Simulation summary

Within r2SCAN+rVV10, K2Cu2USe4 (space group C2/m) is found to have a nearest neighbours (Cu–Se) of 2.44 Å, a nearest neighbours (U–Se) of 2.82 Å and a nearest neighbours (K–Se) of 3.27 Å.